Calculated properties

According to rev-vdW-DF2, the band of the bend of OH bonded to Si (mixed with the Si-O stretch of OH bonded to Si; motion of the slab's own bonds; one mode per cell) at the reacting site after the step O-H* + SiHCl3 → O-SiHCl2* + HCl on amorphous SiO2 with 4.1 OH/nm² (1.5 nm² supercell) (remark: such values missed their lab check in r2SCAN+rVV10; one small patch, and a learned potential made the glass; the product may have lower forms) has a wave number (harmonic) of 882 cm-1.

At the rev-vdW-DF2 level, the band of the Si-B stretch of BH2 bonded to two Si (the lower in wavenumber of 2 such; one mode per cell) at the reacting site after the step BH3(g) + H* → BH2* + H2(g) (at a surface Si atom) on Si(001)-(2×1) surface covered with adsorbed hydrogen (2.4 nm² supercell) (remark: other bonds also changed, which the equation doesn't show; the product may have lower forms) shows a wave number (harmonic) of 464 cm-1.

According to r2SCAN, Na incorporated on the Ga sublattice (Na_{Ga}) in GaN (charge +1, C3v symmetry, local vibrational mode: the highest of 3, 2-fold degenerate, in a phonon gap) (remark: its lab check passed, but had no case like this; the ground state's spin is unsure) has a wave number within the harmonic approximation of 479 cm-1 and an ω_harm (reduced displacement set for functional comparison) of 481 cm-1.

At the HSE06 at r²SCAN's lattice level, Si on Ga's site next to Si on Ga's site in zinc-blende GaP (F-43m) (charge 0, Cs symmetry, local vibrational mode: the highest of 6, shared by the defect's Si and Si) (remark: the structure may be metastable in r2SCAN) shows a harmonic vibrational frequency (64-site supercell, single k-point) of 526 cm-1.

According to PBEsol at r²SCAN's lattice, Mg on Si's site next to Ti on Si's site in 4H-SiC (P63mc) (4H polytype, charge -2, C1 symmetry, local vibrational mode: the highest of 5, mostly of atoms other than the defect's Mg) (remark: may lie within the host's longitudinal optical band) has a wave number within the harmonic approximation of 952 cm-1.

According to PBEsol, the band of the symmetric C-H stretch of CH3 bonded to Ir (one mode per cell) at the reacting site after the step Pt(MeCp)Me3 → Pt(MeCp)Me2* + Me* on pristine Ir(111) (1.0 nm² supercell) (remark: such values missed their lab check in r2SCAN+rVV10; other bonds also changed, which the equation doesn't show; the product may have lower forms) has a wave number (harmonic) of 2918 cm-1.

According to rev-vdW-DF2, the band of the C-O stretch of O bonded to C and two Mo (the 2nd highest in wavenumber of 3 such; one mode per cell) at the reacting site after the step Ru(dmbd)(CO)3 → Ru(dmbd)(CO)2* + CO* (dmbd = 2,3-dimethylbutadiene) on pristine Mo(110) (1.1 nm² supercell) (remark: such values missed their lab check in r2SCAN+rVV10; the product may have lower forms) has a wave number (harmonic) of 1110 cm-1.

At the PBEsol at r²SCAN's lattice level, a defect pair of Ti incorporated on the Si sublattice and antisite Si on the N sublattice (Ti_{Si}–Si_{N}) in β-Si3N4 (No. 176) (charge +2, Cs symmetry, local vibrational mode: the 2nd highest of 2, mostly of atoms other than the defect's Si, in a phonon gap) (remark: its lab check passed, but had no case like this; the ground state's spin is unsure; may lie within the host's longitudinal optical band) shows a wave number within the harmonic approximation of 760 cm-1.

At the r²SCAN+rVV10 level, a gain peak (mostly the antisymmetric deformation of CH3 bonded to N; the higher in wavenumber of 2 such) in the infrared difference spectrum (after less before, reacting groups only, field normal to the surface, 20 cm-1 line width) of the step S-H* + Hf(NMe2)4 → S-Hf(NMe2)3* + HNMe2 on SH/H-terminated Ge(100)-(2×1) (one of each per dimer, all SH on the same side of the dimer row) (1.3 nm² supercell) (remark: the product may have lower forms) shows a wave number (harmonic) of 1486 cm-1.

At the r²SCAN+rVV10 level, the band of the Ti-Cl stretch of Cl bonded to Ti (one mode per cell) at the reacting site after the step TiCl4 → TiCl3* + Cl* on Ru(0001), with a quarter layer of O in hcp hollows (2×2) (1.0 nm² cell) (remark: such values missed their lab check in r2SCAN+rVV10; the product may have lower forms) shows a wave number (harmonic) of 441 cm-1.

At the PBEsol at r²SCAN's lattice level, a defect pair of a H interstitial defect and La incorporated on the Hf sublattice (H_{i}–La_{Hf}) in m-HfO2 (charge 0, C1 symmetry, local vibrational mode: the highest of 2, mainly a stretch of O-H) shows a wave number within the harmonic approximation of 3272 cm-1.

According to PBEsol at r²SCAN's lattice, interstitial C next to interstitial C in C (Fd-3m) (charge 0, C1 symmetry, local vibrational mode: the 3rd highest of 5 found about its light atoms, mostly of atoms other than the defect's C and C) (remark: the defect has a further local mode, which wasn't calculated) has a wave number within the harmonic approximation of 1711 cm-1.

At the r²SCAN+rVV10 level, the band of the antisymmetric Sn-C stretch of CH3 bonded to Sn (one mode per cell) at the reacting site after the step O-SnMe3* + H2O → O-SnMe2(OH)* + CH4 (earlier: SnMe4 binds at O-H and loses Me as CH4) on amorphous InGaZnO4 with 6.9 OH/nm² (1.2 nm² supercell) (remark: such values missed their lab check in r2SCAN+rVV10; one small patch, and a learned potential made the glass; the product may have lower forms) shows a wave number (harmonic) of 551 cm-1 and a harmonic frequency ω of the deuterated analog (D for H) of 506 cm-1.

According to r2SCAN, Zr on La's site next to interstitial H in hexagonal La2O3 (P-3m1) (charge +2, C1 symmetry, local vibrational mode: the 2nd highest of 3 found about its light atoms, a bend or wag of H across its bond to O) (remark: the structure may be metastable in r2SCAN; further local modes may be missing) has a wave number within the harmonic approximation of 1094 cm-1 and a harmonic frequency with the defect's H replaced by D of 785 cm-1.